fluorinated monoclinic HfO2(-111) with a surface F density of 18.3 × 10¹⁴ cm⁻², surface F atom (bonded to 2 Hf; 3.1 Å below the adsorbate-free surface's top heavy atom) beside intact adsorbed AlCl3, coverage 0.76 × 10¹⁴ cm⁻² / HSE06 ΔSCF on r2SCAN+rVV10 geometries (remark: its lab check passed, but had no case like this; the surface is metastable, as it has a lower form; a bond of the surface opens) / E_B(F 1s) (adsorbate-free surface E_vac = 0, calibrated to one experimental line): 693.36 eV